Simulation summary

When the Al impurity on the (111) surface of iridium in Fm-3m (vicinal (332) face without reconstruction, 12.5 Å terraces separated by close-packed B ledges (triangular microfacets), one Al solute per 8.1 Å of ledge, replacing an outermost-layer Ir atom at the foot of the ledge) is calculated with PBEsol, the height h above the ideal (unrelaxed) step edge is -2.09 Å, the Δx from the unrelaxed step edge (+x towards the lower terrace) is 0.91 Å and the nearest Al–Ir separation is 2.59 Å. We ran PBEsol on adsorbed atomic C on the (111) surface of Rh in Fm-3m (unreconstructed, with the B step (close-packed, with a triangular microfacet), on the vicinal (332) surface with terraces 12.3 Å wide, one C per 8.0 Å of step, with C at the step, bonded to 1 Rh of the step's edge) and found that its height h above the ideal (unrelaxed) step edge is 1.49 Å, its Δx from the unrelaxed step edge (+x towards the lower terrace) is 0.85 Å and its nearest C–Rh separation is 1.67 Å. When the Pd impurity on the (111) surface of copper in Fm-3m (vicinal (332) face without reconstruction, 11.7 Å terraces separated by close-packed B ledges (triangular microfacets), one Pd solute per 7.6 Å of ledge, replacing an outermost-layer Cu atom at the foot of the ledge) is calculated with PBEsol, the height h above the ideal (unrelaxed) step edge is -2.00 Å, the Δx from the unrelaxed step edge (+x towards the lower terrace) is 0.81 Å and the nearest Pd–Cu separation is 2.51 Å.